{"formula": "intermetallic PtCu3Ga4Al4", "sg": "P-43m", "xc": "DFT-r2SCAN", "redness a* less yellowness b*": 23}
{"formula": "Pd4Mg3YGeSb3", "sg": "P-43m", "xc": "r²SCAN+rVV10", "redness a* less yellowness b*": 34}
{"formula": "lithium copper silicide (Li6Cu16Si7)", "sg": "Fm-3m", "xc": "DFT-r2SCAN", "redness a* less yellowness b*": 10}
{"formula": "intermetallic CuAu3Ga4Al4", "sg": "P-43m", "xc": "DFT-r2SCAN", "redness a* less yellowness b*": 21}
{"formula": "intermetallic LiCu", "sg": "Pm-3m", "xc": "DFT-r2SCAN", "redness a* less yellowness b*": -10}
{"formula": "intermetallic Pt3AuIn7Sn", "sg": "R3m", "xc": "r²SCAN+rVV10", "redness a* less yellowness b*": 9.0}
{"formula": "nickel rhodium silicide (NiRh3Si8)", "sg": "Pm-3m", "xc": "DFT-r2SCAN", "redness a* less yellowness b*": -2.0}